Sr4MnSn3O12 (Im-3m); r2SCAN+U; largest spin moment within a sphere: 2.65 μB
Ni3CdCs4F12 (R-3m, No. 166); r2SCAN+U; largest spin moment within a sphere: 1.75 μB